DFT results

Compound & Space group & Case & Theory & Remark & Result \\
\hline
tetragonal Ge$_3$O$_4$ & P4$_2$/mbc, no. 135 & carbon-on-oxygen substitution, Wyckoff position 8h (0.1, 0.62, 0) & r2SCAN with HSE06 band edges & further charges may be stable & number of unpaired electrons in the 0 charge state 0.00; number of unpaired electrons in the -1 charge state 1; number of unpaired electrons in the -2 charge state 0.00 \\
Si & - & tellurium-selenium pair (Te$_{\mathrm{Si}}$–Se$_{\mathrm{Si}}$) & HSE06 & - & binding energy of the complex for Fermi level at the valence band maximum (energy released on pairing) 0.18 eV; binding energy of the complex for Fermi level in the middle of the gap (energy released on pairing) 1.29 eV; binding energy of the complex for Fermi level at the conduction band minimum (energy released on pairing) 1.57 eV; binding energy of the complex for neutral pair from neutral constituents (energy released on pairing) 1.57 eV \\
Sc2VO4(AsO4) & I-4m2 & (101) surface, ending in Sc over 2 O, O and VO, from the bulk band edges & HSE06 & - & E$_{vac}$ − E$_{VBM}$ 7.53 eV \\
akimotoite (MgSiO$_3$) & - & ytterbium-on-magnesium substitution, at the defect's most favorable μ limit & r2SCAN with HSE06 band edges & - & defect formation energy at mid-gap 1.63 eV \\
rhombohedral LiSbF$_6$ & R-3, no. 148 & (0001)-oriented surface, top layer a half-occupied layer of Li, then 3 F, from the bulk band edges & r2SCAN & - & E$_{vac}$ − E$_{VBM}$ 9.88 eV \\
rhombohedral Sc$_3$Rh$_4$Zn & R-3m, no. 166 & (0001)-oriented surface, top layer Zn, then Rh & r2SCAN & - & E$_{vac}$ − E$_F$ 4.46 eV \\
AlN & - & germanium-calcium pair (Ge$_{\mathrm{Al}}$–Ca$_{\mathrm{Al}}$) & HSE06 & - & metastable E(0/-1) - E$_{VBM}$ 5.52 eV; metastable E$_{CBM}$ - E(0/-1) 0.08 eV; metastable E(-1/-2) - E$_{VBM}$ 4.76 eV; metastable E$_{CBM}$ - E(-1/-2) 0.84 eV \\
rutile-type IrO$_2$ & - & Pd as a dilute alloying solute & r2SCAN & it replaces Ir & dissolution energy at saturation 0.93 eV; volume change 0.3 Å³ per solute atom \\
monoclinic NaNbCl$_6$ & P2$_1$/c, no. 14 & - & r2SCAN+rVV10 & - & E above hull 0.0 meV atom⁻¹; atomisation energy per atom 3.70 eV/atom; theoretical density 2.72 g/cm³ \\
Mg3HgS4 & P-43m & S on Hg's site & HSE06 & - & E(+3/+2) - E$_{VBM}$ 0.17 eV; E$_{CBM}$ - E(+3/+2) 2.81 eV; E(+2/+1) - E$_{VBM}$ 0.46 eV; E$_{CBM}$ - E(+2/+1) 2.52 eV; E(+1/0) - E$_{VBM}$ 0.90 eV; E$_{CBM}$ - E(+1/0) 2.08 eV \\
C4H4CaO6 & C2/c & H vacancy, site 8f at 0.23 0.22 0.89 & r2SCAN+rVV10 with HSE06 band edges & - & E(+1/0) - E$_{VBM}$ 2.44 eV; E$_{CBM}$ - E(+1/0) 3.87 eV; E(0/-1) - E$_{VBM}$ 3.70 eV; E$_{CBM}$ - E(0/-1) 2.60 eV \\
Sc2Mg2Ag & I4/mmm & (101) surface, ending in Mg over Ag & r2SCAN & - & E$_{vac}$ − E$_F$ 3.75 eV \\